Task: estimate the HSE06 hybrid DFT result for tetragonal ScAl4P5 (space group I-4).
Answer: calculated lowest direct bandgap 2.624 eV

Q: What does PET-MAD-S 1.6 (machine-learned potential) give for tetragonal Li2CaSiS4 (space group I-42m)?
A: The formation energy is -1.55 eV/atom.